We ran HSE06-D3(BJ) on r2SCAN+rVV10 geometries on a 4-layer stack of H-MoTe2 in AbA CaC AbA BcB stacking (sites lettered from the bottom, anions in capitals) (remark: not checked against measurements) and found that its potential step (top vacuum minus bottom vacuum) is -53.3 mV and its OOP 2D polarization (positive when pointing up) is -0.472 pC/m. We ran r2SCAN with a full core hole on an O atom (neighbours In at 2.08 Å (which has 5 O), In at 2.12 Å (5 O), In at 2.33 Å (6 O), In at 2.34 Å (6 O)) in low-density amorphous InGaZnO4 (5.53 g/cm³) (defect-free, quenched sample 1, 1 eV broadening, energy scale calibrated to ZnO's measured peak) (remark: not checked against measurements; a learned potential made the glass) and found that its oxygen K-edge photoabsorption cross section at peak 1 of 2 is 1.27 Mb and its oxygen K-edge photoabsorption cross section at peak 2 of 2 is 0.60 Mb. When interstitial H in amorphous Ga2O3 (mean over sites) is calculated with DFT-r2SCAN (remark: a learned potential made the glass; not checked against measurements; some of its traps are shallow in r2SCAN, and may ionise in a larger cell), the energy change from the hydride to a hydroxyl with two neighboring trapped electrons at charge -1 is -0.13 eV. When the gas-phase reaction BH2(NEt2) → BH(NEt2) + H is calculated with ωB97M-V//PBE0-D3(BJ) (remark: not checked against measurements), the bond-breaking enthalpy at 298 K is 449.7 kJ mol⁻¹, the Gibbs free energy change of the reaction at 298 K and 1 bar is 412 kJ mol⁻¹, the Gibbs free energy change of the reaction at 500 K and 1 bar is 386 kJ mol⁻¹ and the Gibbs free energy change of the reaction at 700 K and 1 bar is 359 kJ mol⁻¹. When gaseous SiF3(OCH2CF3) (name: trifluoro(2,2,2-trifluoroethoxy)silane) is calculated with ωB97M-V//ωB97X-D3(BJ), the energy change on structural relaxation of the cation after vertical ionization is -1.12 eV. When O at the Cu(001)/TiN(001) coincidence interface (one solute atom per 0.83 nm², matched at 13:9 surface cells, rotated by 33.7°, TiN strained by 1.5% and 1.5%) is calculated with RPBE (remark: the same calculation in r2SCAN missed its lab check; an idealized interface, with no sites tried inside the TiN), the solute-induced change in the work of separation per solute atom in the Rice-Wang model, solute on the TiN side after fracture (negative = embrittling) is -1.77 eV. We ran ωB97M-V without VV10//ωB97X-D3(BJ) on gaseous Si(CH2SiMe3)F3 (name: trifluoro(trimethylsilylmethyl)silane) (remark: not checked against measurements) and found that its rotationally averaged electronic polarisability in the static limit is 14.3 Å3. When the 180° domain wall on (010) in polar orthorhombic (Pca21) HfO2 (with the tetragonal pattern kept and the polar layers shifted by half a cell, at +2% biaxial strain across the polar axis) is calculated with DFT-PBEsol (remark: not checked against measurements), the domain wall formation energy (DWE) is 276.2 mJ/m², the barrier for rigid one-step wall motion, O staying in its cation tetrahedron is 30.7 mJ/m² and the polarization jump across the domain wall, O kept within its cation tetrahedron is 94.2 μC/cm2.